Calculated properties

## monteponite (cadmium monoxide), +2% isotropic strain within the (001) plane
DFT-LDA results
density of states within about 0.2 eV of the Fermi energy: 0.178 states/eV per atom
mean Fermi velocity ⟨vF⟩: 2.409 10⁵ m/s
E(ε) − E(0): 6.776 meV/atom
average in-plane stress (tensile positive): 4.062 GPa